{"formula": "LiBa2ReN4", "sg": "P21/m", "case": "substitutional tungsten on the rhenium site, 1 in 4", "xc": "DFT (r2SCAN)", "total spin moment ms of the cell [Bohr magnetons]": 1, "largest local spin magnetic moment μ_spin [Bohr magnetons]": 0.485}
{"formula": "MgCd2SeTe2", "sg": "P3m1", "case": "neutral hydrogen interstitial, 36-atom cell", "xc": "hybrid DFT (HSE06)", "remark": "doubtful", "total spin moment ms of the cell [Bohr magnetons]": 0.500, "largest local spin magnetic moment μ_spin [Bohr magnetons]": 0.118}
{"formula": "ScZrSi", "sg": "P4/nmm", "case": "neutral missing silicon atom, 24-atom cell", "xc": "r2SCAN+SOC", "density of states within about 0.4 eV of the Fermi energy [states/eV per atom]": 0.788}
{"formula": "SrFe2OS2", "sg": "Pmmn", "case": "Ga substituting for Fe, 12.5% Ga", "xc": "DFT (PBEsol)", "remark": "not the ground state", "density of states within about 0.4 eV of the Fermi energy [states/eV per atom]": 0.545, "spin polarisation near the Fermi level [%]": -42.66, "total spin moment ms of the cell [Bohr magnetons]": 26.43, "largest local spin magnetic moment μ_spin [Bohr magnetons]": 3.054}
{"formula": "TiGeO4", "sg": "Pmc21", "case": "Se substituting for O (next to 2 Ge and 1 Ti), 1 in 16", "xc": "SevenNet-l3i5 (machine-learned potential)", "energy of substitution [eV]": 2.60}
{"formula": "NbAu2Zn3", "sg": "P4/mmm", "case": "(110) surface, 8.1 Å film", "xc": "DFT (r2SCAN)", "density of states within about 0.2 eV of the Fermi energy [states/eV per atom]": 0.362}
{"formula": "LaAlTa2O8", "sg": "Cm", "case": "neutral Ta vacancy (site 2 of 2), 48-atom cell, from the pure elements", "xc": "MACE-MPA-0+D3(BJ) (machine-learned potential)", "formation energy E_f [eV]": 12.04}
{"formula": "CsFeF4", "sg": "P4/nmm", "case": "neutral missing iron atom, 24-atom cell", "xc": "LAK", "remark": "not the ground state", "total spin moment ms of the cell [Bohr magnetons]": 14, "largest local spin magnetic moment μ_spin [Bohr magnetons]": 4.314}
{"formula": "BaSr2Mn2Si4O14", "sg": "C2", "case": "neutral missing manganese atom (10-fold site), 46-atom cell", "xc": "mBEEF", "total spin moment ms of the cell [Bohr magnetons]": 9.002, "largest local spin magnetic moment μ_spin [Bohr magnetons]": 2.811}
{"formula": "BaYCuTe3", "sg": "Cmcm", "case": "substitutional arsenic on the tellurium site (6-fold site), 1 in 18", "xc": "r2SCAN+rVV10", "remark": "doubtful", "energy of substitution [eV]": 1.45}
{"formula": "chalcopyrite silver gallium selenide", "sg": "I-42d", "case": "substitutional zinc on the gallium site, 1 in 10", "xc": "DFT (PBEsol)", "energy of substitution [eV]": 0.56}
{"formula": "Rh2Ni2AsP", "sg": "P4mm", "xc": "DFT (PBEsol)", "calculated Eg [eV]": 0.00}
{"formula": "Ni9ZnSi2", "sg": "P4/mmm", "case": "neutral missing zinc atom, 48-atom cell", "xc": "DFT (r2SCAN)", "density of states within about 0.4 eV of the Fermi energy [states/eV per atom]": 0.684, "spin polarisation near the Fermi level [%]": -44.35, "total spin moment ms of the cell [Bohr magnetons]": 10.29, "largest local spin magnetic moment μ_spin [Bohr magnetons]": 0.574}
{"formula": "Ta4Nb5", "sg": "I4/mmm", "xc": "DFT (PBEsol)", "density of states within about 0.2 eV of the Fermi energy [states/eV per atom]": 1.388}
{"formula": "NaAuC2", "sg": "P4/mmm", "xc": "hybrid DFT (HSE06)", "modulus of rigidity (Hill average) [GPa]": 24.09, "isotropic Young's modulus in the Voigt–Reuss–Hill (VRH) scheme [GPa]": 61.81, "C11 [GPa]": 39.19, "C12 [GPa]": 10.92, "C13 [GPa]": 3.46, "C33 [GPa]": 522.8}
{"formula": "Mg3In", "sg": "P63/mmc", "case": "neutral antisite indium on the magnesium sublattice, 24-atom cell", "xc": "DFT (LDA)", "density of states within about 0.4 eV of the Fermi energy [states/eV per atom]": 0.403}